r2SCAN meta-GGA predicts that polar orthorhombic Hf0.5Zr0.5O2 (space group 29) with cation-site Tm at 18.8% and compensating O vacancies on 4.69% of the O sublattice (cell and ions relaxed to zero stress, single Hf13Zr13Tm6O61 SQS cell) (remark: the polar phase is strongly distorted) has a mean static permittivity (at fixed strain) of 24.8, a static permittivity along the long axis a (at fixed strain) of 21.4, a static permittivity along b (at fixed strain) of 24.9 and a static permittivity along the polar axis c (at fixed strain) of 28.1.
r2SCAN+rVV10 with PBEsol's Born charges and ε∞ predicts that the rutile phase of TiO2 ((110) film at -0.5% biaxial strain, space group Imma, the ideal rutile cell's axes a ≤ b, single domain at 0 K and fixed strain) (remark: this method missed its lab check; its symmetry isn't settled; undoped rutile TiO2 comes out much too soft) has a mean static permittivity of 246, a static permittivity normal to the film of 297, a static permittivity along a of 221, a static permittivity along b of 221 and a static permittivity along c of 295.
DFT (PBEsol) gives polar orthorhombic Hf0.5Zr0.5O2 (space group 29) with cation-site Bi at 18.8% and compensating O vacancies on 4.69% of the O sublattice (cell and ions relaxed to zero stress, single Hf13Zr13Bi6O61 SQS cell) (remark: the polar phase is strongly distorted) a mean static permittivity (at fixed strain) of 30.7, a static permittivity along the long axis a (at fixed strain) of 27.9, a static permittivity along b (at fixed strain) of 32.2 and a static permittivity along the polar axis c (at fixed strain) of 32.1.
DFT-LDA gives Al-doped ferroelectric HfO2 (Pca21, 6.25% cation substitution, 1.56% of O sites vacant for charge compensation) with dopants filling adjacent (001) cation planes one after another (Hf30Al2O63 supercell, zero stress) a mean static permittivity (at fixed strain) of 21.1, a static permittivity along the long axis a (at fixed strain) of 18.9, a static permittivity along b (at fixed strain) of 23.0 and a static permittivity along the polar axis c (at fixed strain) of 21.5.
r2SCAN meta-GGA gives P42/nmc tetragonal ZrO2 containing 6.25% germanium on the metal sites (on a (001) polar-phase template at 0% epitaxial strain, in its own energetically favored orientation, one Zr30Ge2O64 quasirandom configuration) (remark: the same calculation in r2SCAN+rVV10 missed its lab check; the tetragonal cell is distorted, and is tetragonal only on average) a mean static permittivity (at fixed strain) of 37.2, a static permittivity normal to the film (at fixed strain, with its fourfold axis in the film's plane) of 44.7, a lowest principal static permittivity (at fixed strain) of 18.4, a middle principal static permittivity (at fixed strain) of 42.9 and a highest principal static permittivity (at fixed strain) of 50.4.
DFT (PBEsol) predicts that vacancy-compensated N-doped tetragonal HfO2 (P42/nmc), with N on 3.12% of anion sites and vacancies on 1.56% of O sites (epitaxially constrained to the polar phase's -2% biaxially strained (111) plane, in its own most stable orientation, Hf32O61N2 cell) (remark: the same calculation in r2SCAN+rVV10 missed its lab check; the tetragonal cell is distorted, and is tetragonal only on average) has a mean static permittivity (at fixed strain) of 42.2, a static permittivity normal to the film (at fixed strain, with its fourfold axis at about 55° to the film's normal) of 46.4, a lowest principal static permittivity (at fixed strain) of 20.7, a middle principal static permittivity (at fixed strain) of 37.1 and a highest principal static permittivity (at fixed strain) of 68.7.
DFT (PBEsol) predicts that tetragonal (P42/nmc) Hf0.5Zr0.5O2:Y with Y at a cation-site fraction of 12.5% and compensating V_O at an O-site fraction of 3.12% (on a (001) polar-phase template at +2% epitaxial strain, in its own energetically favored orientation, one Hf14Zr14Y4O62 quasirandom configuration) (remark: the same calculation in r2SCAN+rVV10 missed its lab check; the tetragonal cell is distorted, and is tetragonal only on average) has a mean static permittivity (at fixed strain) of 31.7, a static permittivity normal to the film (at fixed strain, with its fourfold axis in the film's plane) of 34.0, a lowest principal static permittivity (at fixed strain) of 24.9, a middle principal static permittivity (at fixed strain) of 33.9 and a highest principal static permittivity (at fixed strain) of 36.3.
r2SCAN+rVV10 with PBEsol's Born charges and ε∞ gives Al-doped rutile TiO2 with 2 Al replacing Ti and 1 O vacancy per 8 formula units (most stable configuration found, (101)-oriented film, +1% in-plane biaxial strain, P1 symmetry, axes of the ideal rutile cell, monodomain at 0 K and fixed strain) (remark: this method missed its lab check; undoped rutile TiO2 comes out much too soft) a mean static permittivity of 43.1, a static permittivity normal to the film of 60.4, a static permittivity along a of 28.2, a static permittivity along b of 28.7 and a static permittivity along c of 72.5.
r2SCAN meta-GGA gives tetragonal (P42/nmc) HfO2 (clamped to the polar phase's (011) plane at +2% biaxial strain, in its own lowest orientation) (remark: the same calculation in r2SCAN+rVV10 missed its lab check; the tetragonal cell is distorted, and is tetragonal only on average) a mean static permittivity (at fixed strain) of 28.8, a static permittivity normal to the film (at fixed strain, with its fourfold axis in the film's plane) of 38.0, a lowest principal static permittivity (at fixed strain) of 17.6, a middle principal static permittivity (at fixed strain) of 30.7 and a highest principal static permittivity (at fixed strain) of 38.0.
DFT-LDA gives La-Nb co-doped m-ZrO2 (P21/c), 6.25 cat% La and 6.25 cat% Nb (on a (001) polar-phase template at 0% epitaxial strain, in its own energetically favored orientation, one Zr28La2Nb2O64 quasirandom configuration) (remark: not checked against measurements) a mean static permittivity (at fixed strain) of 21.0, a static permittivity normal to the film (at fixed strain, with its long axis along the film's normal and its twofold axis in the film's plane) of 17.1, a mean optical permittivity of 5.42, a lowest principal static permittivity (at fixed strain) of 16.9, a middle principal static permittivity (at fixed strain) of 22.4 and a highest principal static permittivity (at fixed strain) of 23.7.
r2SCAN+rVV10 predicts that polar orthorhombic Hf0.5Zr0.5O2 (space group 29) with cation-site Zn at 3.12% and compensating O vacancies on 1.56% of the O sublattice ((001) film, equibiaxial strain -2%, one SQS realization, cell contents Zr16Hf15ZnO63) (remark: not checked against measurements) has a mean static permittivity (at fixed strain) of 22.3, a static permittivity normal to the film (at fixed strain) of 25.6, a mean optical permittivity of 4.88, a static permittivity along the long axis a (at fixed strain) of 18.9, a static permittivity along b (at fixed strain) of 22.3 and a static permittivity along the polar axis c (at fixed strain) of 25.6.
r2SCAN+rVV10 predicts that m-Hf0.5Zr0.5O2 (space group P21/c) with substitutional Gd at 6.25% and Ce at 3.12% of cation sites plus charge-compensating vacancies at 1.56% of O sites (cell and ions relaxed to zero stress, single Zr15Hf14Gd2CeO63 SQS cell) has a mean static permittivity (at fixed strain) of 18.8, a lowest principal static permittivity (at fixed strain) of 15.9, a middle principal static permittivity (at fixed strain) of 19.4 and a highest principal static permittivity (at fixed strain) of 21.1.
DFT-LDA gives the 8-formula-unit perovskite BaTiO3 cell containing 2 Ta in place of Ti and 1 vacant Ba site (T = 0 K, single domain, strain fixed at the zero-stress geometry, most favorable configuration found, SG Cm, pseudocubic a ≤ b ≤ c) (remark: the same calculation in r2SCAN+rVV10 missed its lab check; the cell is polar, so this may be a frozen ferroelectric's response) a mean static permittivity of 82.3, a static permittivity along a of 95.3, a static permittivity along b of 95.3 and a static permittivity along c of 56.5.
r2SCAN meta-GGA gives polar orthorhombic HfO2 (space group 29) with cation-site Ca at 6.25% and compensating O vacancies on 3.12% of the O sublattice ((001) film, equibiaxial strain +2%, one SQS realization, cell contents Hf30Ca2O62) (remark: not checked against measurements) a mean static permittivity (at fixed strain) of 24.0, a static permittivity normal to the film (at fixed strain) of 25.4, a mean optical permittivity of 4.56, a static permittivity along the long axis a (at fixed strain) of 20.6, a static permittivity along b (at fixed strain) of 26.1 and a static permittivity along the polar axis c (at fixed strain) of 25.4.
DFT-LDA predicts that dysprosium-doped Hf0.5Zr0.5O2, monoclinic P21/c polymorph, 6.25% cation-site substitution, 1.56% of O sites vacant as compensation (cell and ions relaxed to zero stress, single Hf15Zr15Dy2O63 SQS cell) has a mean static permittivity (at fixed strain) of 18.1, a lowest principal static permittivity (at fixed strain) of 15.2, a middle principal static permittivity (at fixed strain) of 18.6 and a highest principal static permittivity (at fixed strain) of 20.3.
DFT (PBEsol) gives the noncentrosymmetric orthorhombic Pca2₁ polymorph of ZrO2 ((001) film, equibiaxial strain -3% (tensile positive)) (remark: not checked against measurements) a mean static permittivity (at fixed strain) of 24.0, a static permittivity normal to the film (at fixed strain) of 26.3, a mean optical permittivity of 5.54, a static permittivity along the long axis a (at fixed strain) of 20.6, a static permittivity along b (at fixed strain) of 25.0 and a static permittivity along the polar axis c (at fixed strain) of 26.3.
r2SCAN+rVV10 predicts that polar orthorhombic HfO2 (space group 29) with cation-site La at 18.8% and compensating O vacancies on 4.69% of the O sublattice (cell and ions relaxed to zero stress, single Hf26La6O61 SQS cell) (remark: the polar phase is strongly distorted) has a mean static permittivity (at fixed strain) of 23.4, a static permittivity along the long axis a (at fixed strain) of 22.6, a static permittivity along b (at fixed strain) of 22.7 and a static permittivity along the polar axis c (at fixed strain) of 24.9.
DFT-LDA predicts that Hf0.5Zr0.5O2:Ti (12.5 cat%) in the monoclinic P21/c phase (on a (111) polar-phase template at 0% epitaxial strain, in its own energetically favored orientation, one Hf14Zr14Ti4O64 quasirandom configuration) (remark: not checked against measurements) has a mean static permittivity (at fixed strain) of 27.9, a static permittivity normal to the film (at fixed strain, with its long axis at about 55° to the film's normal, its twofold axis at about 55° to the film's normal and the normal within its acute angle) of 25.5, a mean optical permittivity of 5.37, a lowest principal static permittivity (at fixed strain) of 17.8, a middle principal static permittivity (at fixed strain) of 27.7 and a highest principal static permittivity (at fixed strain) of 38.3.
r2SCAN+rVV10 with PBEsol's Born charges and ε∞ predicts that rock-salt MgO ((111) film at +2% biaxial strain, space group R-3m, pseudocubic axes a ≤ b ≤ c, single domain at 0 K and fixed strain) (remark: not checked against measurements; r2SCAN+rVV10 misses the rise in permittivity seen in real (Be,Mg)O films) has a mean static permittivity of 10.5, a static permittivity normal to the film of 10.4, a static permittivity along a of 10.5, a static permittivity along b of 10.5 and a static permittivity along c of 10.5.
r2SCAN+rVV10 gives polar orthorhombic ZrO2 (space group 29) with cation-site Zn at 3.12% and compensating O vacancies on 1.56% of the O sublattice ((111) film, equibiaxial strain +2%, one SQS realization, cell contents Zr31ZnO63) (remark: not checked against measurements) a mean static permittivity (at fixed strain) of 28.1, a static permittivity normal to the film (at fixed strain) of 27.5, a mean optical permittivity of 5.00, a static permittivity along the long axis a (at fixed strain) of 22.1, a static permittivity along b (at fixed strain) of 29.9 and a static permittivity along the polar axis c (at fixed strain) of 32.4.
DFT (PBEsol) gives P42/nmc HfO2 with 12.5 cation% Si layered plane by plane into adjacent cation planes normal to the polar phase's c-axis (Hf28Si4O64 supercell, zero stress) (remark: the same calculation in r2SCAN+rVV10 missed its lab check; the tetragonal cell is distorted, and is tetragonal only on average) a mean static permittivity (at fixed strain) of 29.2, a lowest principal static permittivity (at fixed strain) of 18.5, a middle principal static permittivity (at fixed strain) of 33.6 and a highest principal static permittivity (at fixed strain) of 35.5.
r2SCAN meta-GGA gives dysprosium-doped Hf0.5Zr0.5O2, monoclinic P21/c polymorph, 12.5% cation-site substitution, 3.12% of O sites vacant as compensation (cell and ions relaxed to zero stress, single Hf14Zr14Dy4O62 SQS cell) a mean static permittivity (at fixed strain) of 18.7, a lowest principal static permittivity (at fixed strain) of 16.1, a middle principal static permittivity (at fixed strain) of 19.1 and a highest principal static permittivity (at fixed strain) of 20.8.
r2SCAN meta-GGA predicts that the monoclinic P21/c phase of ZrO2 with 12.5% of its cations replaced by cerium atoms grouped on neighbouring sites (Zr28Ce4O64 supercell, zero stress) has a mean static permittivity (at fixed strain) of 22.0, a lowest principal static permittivity (at fixed strain) of 18.8, a middle principal static permittivity (at fixed strain) of 22.5 and a highest principal static permittivity (at fixed strain) of 24.8.
r2SCAN meta-GGA predicts that ZrO2:Ce (6.25 cat%) in the monoclinic P21/c phase (on a (001) polar-phase template at -1% epitaxial strain, in its own energetically favored orientation, one Zr30Ce2O64 quasirandom configuration) (remark: not checked against measurements) has a mean static permittivity (at fixed strain) of 20.5, a static permittivity normal to the film (at fixed strain, with its long axis along the film's normal and its twofold axis in the film's plane) of 17.4, a mean optical permittivity of 4.99, a lowest principal static permittivity (at fixed strain) of 17.1, a middle principal static permittivity (at fixed strain) of 21.8 and a highest principal static permittivity (at fixed strain) of 22.5.